Ca$_{2}$Ir$_{3}$Ge [R-3m] by r²SCAN -> real part of the dielectric constant at a wavelength of 633 nm -13, imaginary part of the dielectric constant at a wavelength of 633 nm 27
SrCu$_{2}$GeSi [I4mm] by r²SCAN -> volume 17.8 Å3/atom
Na$_{6}$(PF$_{6}$)F$_{6}$ [P-1] by r²SCAN -> m*$_{h}$ (12° off [011]) 37 m0
KHgPuS$_{3}$ [Cmcm] by r2SCAN+rVV10 shifted to the HSE06 gap -> calculated offset of the absorption onset above the band gap 0.15 eV, absorption threshold for vertical transitions at α = 10 μm⁻¹ 2.46 eV, direct absorption coefficient at 589 nm 1.5 per μm, ideal solar cell efficiency for a 0.5 μm thick absorber with direct absorption only 20.6 %
NaSbP$_{2}$S$_{6}$ [P2$_{1}$], 121Sb Mössbauer resonance by r²SCAN -> Sb isomer shift relative to InSb -6.46 mm/s, Mössbauer quadrupole coupling of antimony 7.98 mm/s, zz component of the Sb electric-field-gradient tensor in its principal axis system -18.2 ×10²¹ V/m², EFG asymmetry parameter η at the Sb site 0.10
SrLa$_{2}$Ru [P-3m1] by r²SCAN -> La–Ru nearest-neighbor distance 2.84 Å, shortest Sr–Sr distance 4.23 Å
Y$_{2}$IrCuC [P4/mmm] by r²SCAN -> intensity reflection coefficient at 450 nm 46 %, intensity reflection coefficient at 550 nm 42 %, intensity reflection coefficient at 633 nm 43 %, intensity reflection coefficient at 650 nm 44 %
La2In8Sn [P4/mmm] by r²SCAN -> density of states at the Fermi energy including spin-orbit interaction 0.49 per eV per atom